Computed values

## DyBi2O4Br in P4/mmm, No. 123
GGA-PBEsol results
largest spin moment on one atom: 4.904 μB

## SrGeCrNbO6 in F-43m, No. 216
GGA-PBEsol results
largest spin moment on one atom: 2.505 μB

## Cu2CrP2O8 in P-1
r²SCAN results
largest spin moment on one atom: 3.680 μB

## MgCr6Ge6 in P6/mmm, No. 191
GGA-PBE results
largest spin moment on one atom: 0.020 μB

## NaMnNiF6 in C2/c, No. 15
PBE+U results
largest spin moment on one atom: 3.880 μB

## K6Co2O5 in P42/mnm
r²SCAN results
largest spin moment on one atom: 2.460 μB

## Co21B6Ge2 in Fm-3m, No. 225
GGA-PBE results
largest spin moment on one atom: 1.710 μB

## Cs2NaCoF6 in R-3m, No. 166
PBE0 results
largest spin moment on one atom: 3.309 μB

## Ni6B2Sn5 in P-62m, No. 189
GGA-PBE results
largest spin moment on one atom: 0.000 μB

## FeGaO2Cl2, sheet
LDA results
largest spin moment on one atom: 3.813 μB

## Mg12NiGeSi4 in P-62m
GGA-PBE results
largest spin moment on one atom: 0.000 μB

## Cs4CuCrF8 in I4/mcm, No. 140
r²SCAN results
largest spin moment on one atom: 3.640 μB

## H2PbRu2As2O10 in C2/m, No. 12
GGA-PBE results
remark: not the ground state
largest spin moment on one atom: 0.794 μB

## TaMo3S5Se3 in P3m1, No. 156, biaxially strained by +3% in the (0001) plane, cell otherwise fixed
r²SCAN+rVV10 results
remark: doubtful: the run may have ended in a false, metastable or unconverged electronic or spin state
largest spin moment on one atom: 0.005 μB

## MnInAlO4 in Imma, No. 74
r²SCAN results
largest spin moment on one atom: 4.490 μB

## HfNb2TiO8 in Pmm2, No. 25
GGA-PBEsol results
largest spin moment on one atom: 0.483 μB

## MnFePt6 in P4/mmm, No. 123
GGA-PBEsol results
largest spin moment on one atom: 3.726 μB

## Li2VSe2 in P-4m2, No. 115, ferromagnetic (100) planes stacked antiferromagnetically
HSE06 results
largest spin moment on one atom: 2.469 μB

## ordered MnS0.5Te0.5 in P3m1, No. 156, constrained to the Cd2STe lattice
r²SCAN results
largest spin moment on one atom: 4.561 μB

## manganese(II) oxide in I-4m2, No. 119
PBEsol+U results
largest spin moment on one atom: 4.410 μB
experiment: MnO (Fm-3m): ordered moment = 4.58 μB (for Mn)

## Fe2Au7Cu19 in P4mm, No. 99
GGA-PBE results
largest spin moment on one atom: 2.840 μB

## Na4Mn4PAs3 in P4mm, No. 99
LDA results
largest spin moment on one atom: 3.696 μB

## AgCrSeTe in R3m, +3% biaxial strain in the (0001) plane, other dimensions held
LDA results
largest spin moment on one atom: 2.869 μB
mean in-plane stress, positive in tension: 3.681 GPa

## LaCo8Si5 in I4/mcm, No. 140
GGA-PBE results
largest spin moment on one atom: 0.560 μB